Simulation summary

r²SCAN+rVV10 with HSE06 band edges run on Ag(100)–1L-MoSSe (S side down) interface (remark: this method failed a lab check: a barrier's change between two contacts, against spectra) finished: Φ_Bn = 0.319 eV, Φ_Bp = 1.628 eV
r²SCAN+rVV10 with HSE06 band edges run on LaPd₃(110) [Pm3̄m] on NbRuSb(110) [F4̄3m] (remark: this method failed a lab check: a barrier's change between two metals on one substrate) finished: Φ_Bn = 0.57 eV, Φ_Bp = 0.43 eV